Simulation summary

| Compound | Space group | Functional | ωp [eV] | r.m.s. Fermi speed [×10⁵ m/s] | Interconnect figure of merit ρλ [×10⁻¹⁶ Ω m²] | ωp,min [eV] | Drude plasma energy (maximum over directions) [eV] | Product of bulk resistivity and mean free path (ρ0λ) along the optimal axis [×10⁻¹⁶ Ω m²] |
|---|---|---|---|---|---|---|---|---|
| dimanganese nitride | P42/mnm, no. 136 | r²SCAN | 2.24 | 2.68 | 31.1 | 1.86 | 2.40 | 28.1 |